Computed values

We ran r2SCAN meta-GGA on an additional N atom in a-MoN (avg. over cells, site of lowest energy) (remark: a learned potential made the glass) and found that its N coordination number is 5.